Computed values

zero-bias junction of w-AlN(0001) with C-terminated TiC(111) on both sides, 8 cation planes thick, rock-salt TiC strained to fit the film, abrupt single-domain model, at the interface that the polarization points away from / r²SCAN+rVV10 (remark: not checked against measurements) / N(film)–C(electrode) contacts per unit interface area: 12.0 per nm² / minimum N(film)–C(electrode) interatomic distance d_min: 1.43 Å / average N–C contact length (N in the film, C in the electrode): 1.43 Å